Simulation summary

compound  space group  method  result
Na2Co2(C2O4)3·2H2O  #14  r2SCAN+U+rVV10  mean Bader basin volume (Na) 8.5 Å³; mean Bader basin volume (Co) 9.5 Å³; mean Bader basin volume (H) 1.7 Å³; mean Bader basin volume (C) 5.1 Å³; mean Bader basin volume (O) 16.1 Å³
Ag2CuPt2O6  #12  r2SCAN meta-GGA  elastic constant (C44) 0.2 GPa; elastic constant (C55) 7.4 GPa; elastic constant (C66) 29.5 GPa; elastic constant (C15) -1.9 GPa; elastic constant (C25) 3.1 GPa; elastic constant (C35) 2.0 GPa
AgScP2S6  #163  HSE06 hybrid DFT  theoretical band gap 2.96 eV
Ni7InGe2  #139  r2SCAN meta-GGA  energy of formation -0.11 eV/atom
Sr3Au2Bi2  #12  r2SCAN+rVV10  wavelength (dip in reflectance) 660 nm; reflectance (dip in reflectance) 33 %
Rb2ThBr4F2  #12  r2SCAN+rVV10  electron density of states mass 2.8 m_e; effective density of conduction states at 300 K 1.1e+20 per cm³; distance to the next conduction band 0.09 eV; hole mass 1.6 m_e; hole density of states mass 2.6 m_e; effective density of valence states at 300 K 1e+20 per cm³
KLiMgS2  #12  r2SCAN meta-GGA  mean Bader charge (K) 0.83 e; mean Bader charge (Li) 0.87 e; mean Bader charge (Mg) 1.67 e; mean Bader charge (S) -1.68 e
CeNp3O8  #65  r2SCAN+U  magnetisation 0.65 T
K4Ni3O6  P1  r2SCAN+U  elastic constant (C24) -1.3 GPa; elastic constant (C25) 1.0 GPa; elastic constant (C26) -13.3 GPa; elastic constant (C34) 2.8 GPa; elastic constant (C35) 6.3 GPa; elastic constant (C36) 5.8 GPa
YCr2C2  #70  r2SCAN meta-GGA  interband ε2 (0.5 eV) 48; interband ε2 (0.75 eV) 44; interband ε2 (1 eV) 31; interband ε2 (1.25 eV) 24; interband ε2 (1.5 eV) 21; interband ε2 (2 eV) 16
Y5SiTe4  #87  r2SCAN+rVV10  interband ε2 (3 eV) 6.3; interband ε2 (5 eV) 8.6
CoMoO3(SeO3)·H2O  P-1  r2SCAN+U  elastic constant (C11) 120 GPa; elastic constant (C12) 42.2 GPa; elastic constant (C13) 46.7 GPa; elastic constant (C22) 98.9 GPa; elastic constant (C23) 44.5 GPa; elastic constant (C33) 114 GPa
Sc3Ir2Ga9  #71  r2SCAN meta-GGA  states at the Fermi level 0.25 per eV per atom
Pd2Pt5Sb  Pbam  r2SCAN meta-GGA  nearest neighbours (Pd–Sb) 2.77 Å; nearest neighbours (Pt–Sb) 2.78 Å; nearest neighbours (Pt–Pt) 2.79 Å
Li6CoBr6Cl2  #166  HSE06 hybrid DFT  theoretical least direct gap 3.77 eV
Zr3PdAu2Al3  #189  r2SCAN meta-GGA  volume 18.2 Å³/atom
Y3Au2Al7  #65  r2SCAN meta-GGA  theoretical band gap with spin-orbit coupling 0.00 eV
Y2Rh2In  #15  r2SCAN meta-GGA  permittivity at 633 nm (ε1) -0.11; permittivity at 633 nm (ε2) 17
Mg5Pd4Sn  P4/mmm  r2SCAN meta-GGA  permittivity at 633 nm (ε1) -17; permittivity at 633 nm (ε2) 11
Sn5TeS4  C2/m  r2SCAN+rVV10  energy of formation -0.38 eV/atom
LaPdAg  #189  r2SCAN meta-GGA  colour CIELAB (L*) 73; colour CIELAB (a*) 5; colour CIELAB (b*) 7; colour CIELAB (C*) 9
FeAmI6  C2/m  r2SCAN+U+rVV10  energy of formation -0.75 eV/atom
Cr2Rh3Ir3  Pmmm  r2SCAN meta-GGA  electrons per atom (filled shells, Cr 3d) 4.9; band centre from the Fermi level (filled shells, Cr 3d) -2.33 eV; electrons per atom (filled shells, Rh 4d) 8.2; band centre from the Fermi level (filled shells, Rh 4d) -3.26 eV; electrons per atom (filled shells, Ir 5d) 7.8; band centre from the Fermi level (filled shells, Ir 5d) -3.54 eV
BaIr  P63/mmc  r2SCAN+rVV10  states at the Fermi level per eV per atom of its element (Ba 5d) 0.33; states at the Fermi level per eV per atom of its element (Ir 5d) 0.83